Calculations on the second transition state in the aqueous cleavage of the Al-As bond of Al(OH)2(H2O)-AsH2 (a cluster model of AlAs) by HBr (3 further explicit waters, etchant at 1 mol/L, its parts already together, direct path with no adduct; at this point: Al-Br forms and Al-As breaks) with B3LYP-D4/C-PCM yield an Al–As distance to the leaving group of 2.549 Å, an absolute value of the imaginary frequency of 61 cm^-1, an internuclear distance of the nascent Al–Br bond of 3.168 Å and an angle between the forming bond and the leaving-group bond of 176 deg.